trigonal C5 Ge3 Si6 Sn2 [P3m1] ([1-100], [0001] shear strain component = +1.5%) was studied in vdW-DF-cx, where its density of states within about 0.4 eV of the Fermi level equals 0.164 states/eV per atom. TaMo3S5Te3 [Pm] (+0.8% uniaxial strain along [100]) was studied in MS2, where its density of states within about 0.4 eV of the Fermi level equals 0.300 states/eV per atom. orthorhombic Mo2C (at a pressure of 7.5 GPa) was studied in DFT-PBE, where its density of states within about 0.4 eV of the Fermi level equals 0.572 states/eV per atom. ferberite (FeWO4) [P2/c] (no spin) was studied in DFT-PBE (remark: doubtful), where its density of states within about 0.4 eV of the Fermi level equals 0.619 states/eV per atom. orthorhombic Fe1 Mn1 Ni2 [Pmm2] was studied in DFT-PBEsol, where its density of states within about 0.4 eV of the Fermi level equals 1.194 states/eV per atom, its spin polarisation near the Fermi level equals 16.49 % and its largest spin moment on one atom equals 2.433 μB. Within DFT-PBE, orthorhombic Au3 In5 Sb1 Sn3 [Amm2] ((001) biaxial strain, ε = -0.75%) is found to have a density of states within about 0.4 eV of the Fermi level of 0.418 states/eV per atom. Within DFT-PBEsol, monoclinic Bi4 Cr1 Mo1 [C2] (+3% [001] uniaxial strain, lateral dimensions fixed) is found to have a density of states within about 0.4 eV of the Fermi level of 0.798 states/eV per atom, a largest spin moment on one atom of 3.208 μB, an energy relative to the unstrained cell of 8.420 meV/atom and a uniaxial stress, positive in tension of 3.517 GPa. trigonal Co9 Nb1 Ta2 [P-3m1] (at a pressure of 2.5 GPa) was studied in DFT-PBEsol, where its density of states within about 0.4 eV of the Fermi level equals 1.067 states/eV per atom. Within DFT-PBEsol, hexagonal Au1 Cu3 Sn4 [P-6m2] ([1-100], [0001] shear strain component = +3.6%) is found to have a density of states within about 0.4 eV of the Fermi level of 0.342 states/eV per atom, an energy relative to the unstrained cell of 3.644 meV/atom and a shear stress of 1.711 GPa. Within MS2, trigonal ordered PtS0.75Se1.25 [P3m1] ([0001], [1-100] shear strain component = +3%) is found to have a density of states within about 0.4 eV of the Fermi level of 0.160 states/eV per atom. trigonal C1 Si3 [P3m1] (at a pressure of 1.5 GPa) was studied in DFT-PBEsol, where its density of states within about 0.4 eV of the Fermi level equals 0.217 states/eV per atom. Within DFT-PBE, orthorhombic Ni3 Pt1 Si4 [Pmc21] is found to have a density of states within about 0.4 eV of the Fermi level of 0.277 states/eV per atom. Within DFT-PBE, LiAg2Al [P4/mmm] (P4/mmm order with 33% unlike pairs) (remark: doubtful) is found to have a density of states within about 0.4 eV of the Fermi level of 0.292 states/eV per atom and an energy relative to the Fm-3m order of 76.69 meV/atom. tetragonal K3 Nb1 Se9 Ta2 [P4/mmm] was studied in DFT-PBE, where its density of states within about 0.4 eV of the Fermi level equals 0.407 states/eV per atom. TaSnPt2Te8 [P2/m] was studied in r2SCAN+D3(BJ), where its density of states within about 0.4 eV of the Fermi level equals 0.511 states/eV per atom. Within DFT (LDA), NbSi2C3 [P3m1] (-3.6% biaxial strain in the (11-20) plane) is found to have a density of states within about 0.4 eV of the Fermi level of 0.280 states/eV per atom, an energy relative to the unstrained cell of 42.86 meV/atom and a mean in-plane stress, positive in tension of -16.61 GPa. Within GFN1-xTB (tight binding), WNb3S7Se [P3m1] (+0.5% biaxial strain in the (0001) plane) is found to have a density of states within about 0.4 eV of the Fermi level of 0.761 states/eV per atom, an energy relative to the unstrained cell of 0.489 meV/atom and a mean in-plane stress, positive in tension of 0.740 GPa. Ti2CN [P3m1] was studied in DFT (LDA), where its density of states within about 0.4 eV of the Fermi level equals 0.310 states/eV per atom. hexagonal Co6 Li1 P4 [P-6m2] ((10-10) plane strained biaxially by +4.5%, remaining dimensions unchanged) was studied in DFT-PBEsol, where its density of states within about 0.4 eV of the Fermi level equals 0.691 states/eV per atom. trigonal Ag6 Au1 Co5 [P3m1] was studied in DFT-PBE, where its density of states within about 0.4 eV of the Fermi level equals 0.798 states/eV per atom, its spin polarisation near the Fermi level equals -62.98 % and its largest spin moment on one atom equals 1.876 μB. Within DFT-PBEsol, orthorhombic Co1 Fe3 Ni8 [Pmmm] is found to have a density of states within about 0.4 eV of the Fermi level of 0.824 states/eV per atom, a spin polarisation near the Fermi level of -54.40 % and a largest spin moment on one atom of 2.833 μB. tetragonal Al9 Nb3 Ti4 [P4/mmm] ((001) biaxial strain, ε = -1%) was studied in revTPSS, where its density of states within about 0.4 eV of the Fermi level equals 0.616 states/eV per atom and its mean in-plane stress, positive in tension equals -2.368 GPa. Sc3TiAl2O9 [P4/mmm] was studied in SCAN (remark: doubtful), where its density of states within about 0.4 eV of the Fermi level equals 0.215 states/eV per atom. Within DFT-r2SCAN, orthorhombic Au1 Fe1 O1 S1 [Cmme] is found to have a density of states within about 0.4 eV of the Fermi level of 0.496 states/eV per atom and a largest spin moment on one atom of 3.566 μB. Within DFT-PBEsol, La4FeCuO8 [Cmmm] (+1.6% biaxial strain in the (010) plane, other dimensions held) (remark: doubtful) is found to have a density of states within about 0.4 eV of the Fermi level of 0.097 states/eV per atom and a spin polarisation near the Fermi level of -15.85 %. Within DFT-PBE, CoNiGeSi [Pmm2] (-2.25% uniaxial strain along [100]) is found to have a density of states within about 0.4 eV of the Fermi level of 0.420 states/eV per atom, a spin polarisation near the Fermi level of -21.03 % and a largest spin moment on one atom of 0.501 μB. Mo3Sb7 [Im-3m] was studied in DFT-PBEsol, where its density of states within about 0.4 eV of the Fermi level equals 0.840 states/eV per atom. MoTe2 [P21/m] was studied in rev-vdW-DF2, where its density of states within about 0.4 eV of the Fermi level equals 0.372 states/eV per atom. monoclinic As3 Ga6 N1 P1 Sb1 [Cm] ((010) biaxial strain, ε = +1%) was studied in DFT-PBE, where its density of states within about 0.4 eV of the Fermi level equals 0.092 states/eV per atom, its energy relative to the unstrained cell equals 1.931 meV/atom and its mean in-plane stress, positive in tension equals 1.331 GPa. Within DFT-PBE, cubic Fe4 Lu1 P12 [Im-3] (remark: doubtful) is found to have a density of states within about 0.4 eV of the Fermi level of 0.268 states/eV per atom. Within DFT-r2SCAN, tetragonal Hf1 O8 Ta3 [P4/mmm] (remark: doubtful) is found to have a density of states within about 0.4 eV of the Fermi level of 0.717 states/eV per atom. tetragonal Hf1 Nb1 O4 [I41/a] was studied in DFT-PBEsol (remark: doubtful), where its density of states within about 0.4 eV of the Fermi level equals 0.618 states/eV per atom.